DFT results

Q: What does r2SCAN give for an H atom (neighbours Zn at 1.76 Å (which has 4 O); nearest O at 2.39 and 2.56 Å) with the most spin in its sphere at interstitial H (charge 0; as H on metal; nearest metals Zn at 1.8 Å, Ga at 3.1 Å, Zn at 3.2 Å, In at 3.2 Å and In at 3.3 Å) in reduced-density amorphous InGaZnO$_4$ (ρ = 5.24 g cm⁻³) (remark: a learned potential made the glass; this form is never the stable one in HSE06)?
A: The isotropic ¹H hyperfine coupling is 1058 MHz, the principal ¹H hyperfine value (smallest in size) is 1055 MHz, the principal ¹H hyperfine value (middle in size) is 1059 MHz and the principal ¹H hyperfine value (largest in size) is 1061 MHz.

Q: What does r2SCAN give for an H atom (neighbours Zn at 1.76 Å (which has 3 O), Zn at 1.80 Å (4 O); nearest O at 2.22 and 2.30 Å) with the most spin in its sphere at interstitial H (charge 0; as H on metal; nearest metals Zn at 1.8 Å, Zn at 1.8 Å, Ga at 2.4 Å, Ga at 2.7 Å and Zn at 3.0 Å) in amorphous phase of In-Ga-Zn-O with 1:3:6 cation stoichiometry (remark: a learned potential made the glass; the structure isn't a minimum in HSE06; this form is never the stable one in HSE06)?
A: The isotropic ¹H hyperfine coupling is 832 MHz, the principal ¹H hyperfine value (smallest in size) is 831 MHz, the principal ¹H hyperfine value (middle in size) is 832 MHz and the principal ¹H hyperfine value (largest in size) is 834 MHz.

Task: estimate the HSE06 on r2SCAN geometries result for an H atom (neighbours Zn at 1.68 Å (which has 3 O), Zn at 1.83 Å (4 O); nearest O at 2.45 and 2.61 Å) at interstitial H (charge 0; as H on metal; nearest metals Zn at 1.7 Å, Zn at 1.8 Å, Zn at 3.0 Å, Zn at 3.1 Å and Zn at 3.3 Å) in amorphous Ga-Zn oxide (Ga:Zn = 1:5) (remark: a learned potential made the glass; this form is never the stable one in HSE06).
Answer: isotropic ¹H hyperfine coupling 650 MHz, principal ¹H hyperfine value (smallest in size) 648 MHz, principal ¹H hyperfine value (middle in size) 649 MHz and principal ¹H hyperfine value (largest in size) 651 MHz

Q: What does LAK on r2SCAN geometries give for an H atom (neighbours Zn at 1.74 Å (which has 3 O), Zn at 1.85 Å (4 O), In at 2.13 Å (6 O); nearest O at 2.18 and 2.34 Å) with the most spin in its sphere at interstitial H (charge 0; as H on metal; nearest metals Zn at 1.7 Å, Zn at 1.9 Å, In at 2.1 Å, In at 2.7 Å and Zn at 3.1 Å) in a-In-Zn-O (cation ratio In:Zn = 1:3) (remark: a learned potential made the glass; the structure isn't a minimum in HSE06; this form is never the stable one in HSE06)?
A: The isotropic ¹H hyperfine coupling is 648 MHz, the principal ¹H hyperfine value (smallest in size) is 644 MHz, the principal ¹H hyperfine value (middle in size) is 649 MHz and the principal ¹H hyperfine value (largest in size) is 651 MHz.